Task: estimate the HISS result for gallium-site germanium (Ge(Ga)) (site 3 of 4) in CaNi4Ga8 (C2/m) (1 out of 16).
Answer: N(E) within ~0.4 eV of EF 0.241 states/eV per atom

Q: What does PBEsol give for Ta4CuTe4Se4 (I-4m2)?
A: The lattice parameter a is 7.573 angstrom and the unit-cell parameter c is 10.75 angstrom.

Q: What does HSE06 give for the (110) surface of CuSnSb (F-43m) (thickness t = 4.6 Å) (remark: doubtful)?
A: The WF is 4.59 eV.

Q: What does PBEsol give for ordered Sn0.25Ge0.75S0.25Te0.25Se0.5 (Pm)?
A: The cell volume per atom is 23.4 A^3/atom.

Task: estimate the PBEsol+D3 result for the (100) surface of SrAu2SiSe4 (I222) (thickness t = 9.8 Å).
Answer: electron affinity χ 3.41 eV

Task: estimate the r2SCAN result for copper-site magnesium (Mg(Cu)) in Cu3NbS3Se (R3m) (1 out of 12).
Answer: substitution energy -0.25 eV

Task: estimate the HSE12s result for a neutral copper vacancy (V(Cu)) (next to 6 Ag and 6 Cu) in Ag2Cu7 (P-31m) (27 atoms/cell).
Answer: N(E) within ~0.4 eV of EF 0.240 states/eV per atom

Q: What does r2SCAN give for a neutral Ge-on-Ir antisite (6-fold site) in Ti4Ir7Ge6 (Im-3m) (34-atom cell, from the pure elements)?
A: The defect formation enthalpy ΔHf is 5.08 eV.

Task: estimate the r2SCAN result for neutral antisite cobalt on the rhodium sublattice (Co(Rh)) in Mn4RhCo3 (I4/mmm) (32 atoms/cell).
Answer: N(E) within ~0.4 eV of EF 0.783 states/eV per atom, spin polarisation in the vicinity of the Fermi level 57.04 %, net spin magnetisation per cell 65.27 μB and max. atomic spin moment ms 3.253 μB

Task: estimate the r2SCAN result for ZrTa2N (P4/nmm).
Answer: N(E) within ~0.4 eV of EF 0.610 states/eV per atom

Task: estimate the PBEsol result for Ag2ZnSnS4 (I-42m).
Answer: cell volume per atom 22.2 A^3/atom

Task: estimate the r2SCAN result for Ta6W5Ru (Immm).
Answer: cell volume per atom 16.6 A^3/atom

Q: What does HSE06 give for Fe6AlGaSi4 (P6/mmm)?
A: The calculated energy gap is 0.00 eV.

Task: estimate the HSE06 result for TaRh2Zn (I4/mmm).
Answer: N(E) within ~0.2 eV of EF 0.246 states/eV per atom and avg. Fermi velocity vF 7.959 10⁵ m/s

Task: estimate the LDA result for S substituting for Te (next to 4 Hg) in Hg3ZnSe2Te2 (Pm) (1 in 8) (remark: doubtful: it includes the strain energy of another functional's geometry).
Answer: substitution energy -0.58 eV

Task: estimate the r2SCAN result for Au4Ag7Sb (C2/m).
Answer: lattice parameter a 9.296 angstrom, length of lattice vector b 4.171 angstrom and unit-cell parameter c 11.85 angstrom